DFT results

harmonic transition-state theory on optB88-vdW//rev-vdW-DF2 gives the surface reaction MoOCl₄_ads → MoCl₄_ads + O_ads on Mo(110) with 8.0 × 10¹⁴ cm⁻² of preadsorbed Cl (1.12 nm² cell) (remark: the same calculation in rev-vdW-DF2 missed its lab check on clean surfaces' barriers; the layer rearranges into a higher form than its reference, and a lower one may exist; an adsorbed state may be short-lived; may be too fast, as any rise to the separated fragments isn't counted) a lg(k_fwd/s⁻¹) at 200 °C of 8.7, a lg(k_fwd/s⁻¹) at 300 °C of 9.5 and a lg(k_fwd/s⁻¹) at 400 °C of 10.1.
harmonic transition-state theory on RPBE//rev-vdW-DF2 predicts that the surface reaction SiH₃Cl_ads → SiH₂Cl_ads + H_ads on CoSi(100), Co/Si termination (remark: it probably has a faster way to split) has a lg(k_fwd/s⁻¹) at 200 °C of 10.2, a lg(k_fwd/s⁻¹) at 300 °C of 10.8, a lg(k_fwd/s⁻¹) at 400 °C of 11.2, a log10 of the reverse rate constant in s⁻¹ at 300 °C, per site at unit coverages of 10.0 and a common logarithm of the reaction probability per molecule striking the surface from the gas at 300 °C of -0.2.
ωB97M-V//ωB97X-D3(BJ) predicts that the gas-phase dissociative ionization e⁻ + Ta(NtBu)F2 → TaF2 + NtBu⁺ (rearranged) + 2 e⁻ (remark: not checked against measurements; a ground state's spin is unsure) has a 0 K thermochemical threshold energy of 11.94 eV.
RPBE gives the Cu(111)/HfSi(010) interface (fcc/FeB structure) (listed from the bottom up, matched at 12:2 surface cells, strained by up to 2.3%, each crystal's close-packed rows turned from the last one's by 1°) (remark: the same calculation in r2SCAN missed its lab check; an idealized interface) a Cu/HfSi work of adhesion, Cu lower and HfSi upper of 2.02 J m-2.
HSE06 at r2SCAN's lattice gives an Al atom occupying a Si lattice site neighboring a Si antisite on the N site in β-Si₃N₄ (charge +2, C1 symmetry) an average distance between the defect Al atom and 2 neighboring N atoms of 1.801 Å.
RPBE//rev-vdW-DF2 gives cyclo[CH₂CH₂CH₂CH₂CH]* → cyclo[CH₂CH₂CH₂CHCH]* + H* on the Al-terminated (110) surface of Al₃Ti an activation energy from the adsorbed reactant of 1.23 eV.
r2SCAN gives the (214) twin boundary in C11b MoSi2 a radius of the largest interstitial hole, to the nearest nucleus of 2.28 Å.
RPBE//rev-vdW-DF2 gives CH₃C(CH₂)OH adspecies on the Al termination of RuAl(100) (remark: the same calculation in rev-vdW-DF2 missed its lab check) an E_ads (negative if bound) of -0.54 eV and an energy of formation from CH₄(g), H₂O(g) and H₂(g) of 3.18 eV.
r2SCAN predicts that an In atom (neighbours O at 2.06, 2.10, 2.11, 2.14 and 2.17 Å; nearest metal Zn at 3.03 Å; 2.34 Å from the defect) at an O vacancy (charge +2; the missing O was bonded to 4 In; nearest metals In at 2.3 Å, In at 2.3 Å, In at 2.3 Å, In at 2.5 Å and In at 3.3 Å) in amorphous In-Zn-O with In:Zn = 1:1 (remark: not checked against measurements; a learned potential made the glass; the structure isn't a minimum in HSE06; includes a lasting rearrangement of the glass; without the cell's charged background, about 0.2 eV higher per unit of positive charge; with the core hole its sign may differ) has an initial-state indium 1s core-electron binding energy minus its mean value in the film without defects of -0.27 eV and an initial-state chemical shift of the In 1s XPS binding energy from the same atom's defect-free value of 0.57 eV.
rev-vdW-DF2//r2SCAN+rVV10 predicts that the reaction 1/2 I2(g) → I(surface) on initially bare Cu(100), after adsorbing 3.9 I per nm² (1.01 nm² cell) (remark: r2SCAN+rVV10 missed its lab check) has an average ΔE of reaction over the coverage range from zero to the present coverage of -1.95 eV and a mean differential reaction energy over the coverage step from 1.0 per nm² to this coverage of -1.97 eV.
one-shot HSE06 on r2SCAN+rVV10 orbitals and geometries predicts that a t-ZrO₂ (100) slab in vacuum (P42/nmc, 8 cation layers) (indexed on a 3.6 × 3.6 × 5.2 Å cell, with 1 H2O taken up on each face per 37 Å² cell) (remark: not checked against measurements; it may have no barrier to the lower form; sensitive to the arrangement of H; only metastable; the k-mesh can miss a band edge) has an ionization energy averaged over both surfaces of 7.42 eV, a χ (mean of both faces) of 1.69 eV and a computed band gap (counting any surface states) of 5.7 eV.
LDA on r2SCAN+rVV10 geometries predicts that a shorted FeCAP made of (001)-oriented Pca21 Hf₀.₅Zr₀.₅O₂ and Ni(110) electrodes (8 cation planes thick, ordered alloy, fcc Ni strained to fit the film, abrupt single-domain model, polarization counted from cubic fluorite) (remark: the same calculation in HSE06 missed its lab check) has an electron Schottky barrier height with polarization pointing away from the interface of 1.63 eV, an electron injection barrier at the electrode to which the polarization points of 2.14 eV, a hole SBH at the interface on the tail side of the polarization vector of 2.37 eV and a hole barrier Φh at the interface with positive bound polarization charge of 1.86 eV.
rev-vdW-DF2 predicts that NHNH on Ru(10-15) (remark: this method missed its lab check on binding energies) has a harmonic Gibbs free energy of adsorption at 10 Pa and 200 °C of -1.83 eV, a harmonic Gibbs free energy of adsorption at 10 Pa and 300 °C of -1.56 eV and a harmonic Gibbs free energy of adsorption at 10 Pa and 400 °C of -1.29 eV.
r2SCAN with semicore states predicts that an In atom (bonded to 5 O at 2.08 to 2.55 Å) in amorphous In-Ga-O with In:Ga = 3:1 (defect-free, quenched sample 1) (remark: such values missed their lab check, which had only other elements; a learned potential made the glass) has a ¹¹⁵In nuclear quadrupole coupling constant (C_Q) of -311 MHz.
r2SCAN+rVV10 predicts that the etch step F2(g) → F (on a further Si and a further Si) + F (on the site's neighbour Si), with the surface's Si-Si parted (the first reaction of F2 near the Si-Si back bond of (*Si)2(*SiH)SiH; biaxially strained by +2%) on silicon (100) surface in the 2×1 reconstruction with one hydrogen atom at each end of every dimer (1.23 nm² cell) (remark: not checked against measurements) has a reaction energy ΔEr (product relative to isolated reactants) of -5.73 eV.
r2SCAN+rVV10 gives C₂H₆ on AlN(0001) where each top Al atom carries either NH₂ (three in four) or NH₃ (one in four) (coverage 1.00 per nm², intact) (remark: not checked against measurements; the slab has an unscreened polarization field) an adsorption energy E_ads (negative = exothermic) of -0.21 eV.
r2SCAN+rVV10 on rev-vdW-DF2 geometries gives an ordered monolayer of the phosphonic acid C18H39O3P (R-PO(OH)2 → RPO3H* + H*, R = octadecyl, H* on a surface anion) on (-111) face of bare monoclinic HfO₂ (remark: this kind of calculation missed its lab check; at one density or more, a proton has passed between the heads, so the equation gives their average form; at one density or more, protons moved, so the layer isn't quite the equation's product) a packing density with the lower energy per molecule (2.29 vs. 4.58) of 2.29 molecules/nm².
HISS + transition-state theory with a kT/h prefactor gives a near-interfacial O vacancy in the Al₂O₃/GaAs(001) heterostructure (Ga-terminated substrate) (0.1 Å into the amorphous Al2O3 from interface 1, the upper cation-terminated (001) face of GaAs against Al2O3, total charge +1, reaction: H in the O vacancy → the vacancy + H on a nearby anion) (remark: one path at one site in one model; not checked against measurements) a lg(kf/s⁻¹), ZPE-corrected, at 125 °C of -7.2 and a lg(kf/s⁻¹), ZPE-corrected, at 400 °C of 1.3.
ωB97M-V//ωB97X-D3(BJ) predicts that the gas-phase dissociative ionization e⁻ + CHFClBr → CHFBr⁺ + Cl + 2 e⁻ has a 0 K thermochemical threshold energy of 11.71 eV.
r2SCAN+rVV10 predicts that one CH4 molecule in hydrogenated amorphous carbon (a-C:H) with 36% H (modelled as C96H54) (at one cell's bottleneck, centred 1.8 Å from the nearest atom of the undisturbed glass, closest contact H to H 1.66 Å, at the transition state) (remark: the glass is a bond-switching model; a lower path may be missing) has a QTAIM charge of the molecule of 0.00 e, a max. bond length (molecule) of 1.086 Å, a Δr_max of the host atoms of 0.43 Å and a glass deformation energy E_def of 0.53 eV.
r2SCAN+rVV10 predicts that a single Rh adatom at an W-substituted A-type step of Rh(111), with every second edge atom replaced by W (remark: the slab's magnetism may be an artefact; the added element's arrangement is assumed) has a ΔE(terrace → step foot) of -1.603 eV.
PBE0-D3(BJ)//ωB97X-D3(BJ) predicts that the gas-phase dissociation WF6(NHMe2) → WF6 + HNMe2 (remark: not checked against measurements) has a 0 K bond dissociation energy of 0.62 eV.
a collision-limit estimate on CCSD(T)//PBE0-D3(BJ) predicts that the gas-phase reaction MoO2Cl2(NH3) → MoO2Cl2 + NH3 (remark: not checked against measurements) has a log10 of an upper bound on the high-pressure rate constant in s⁻¹ at 200 °C of 9.9, a log10 of an upper bound on the high-pressure rate constant in s⁻¹ at 300 °C of 11.2 and a log10 of an upper bound on the high-pressure rate constant in s⁻¹ at 400 °C of 12.1.
r2SCAN+rVV10 predicts that Ta(NtBu)(NEt2)3 adsorbed on TiN(111), with a full layer of NH in the places of the next N (coverage 0.68 per nm², intact) (remark: an idealized termination) has an energy cost of deforming the surface to its adsorbed geometry of 0.02 eV, an adsorbate distortion energy of 0.05 eV, an interaction energy of the strained adsorbate and surface in the distortion/interaction analysis of -1.19 eV and a non-local van der Waals contribution to the adsorption energy of -0.98 eV.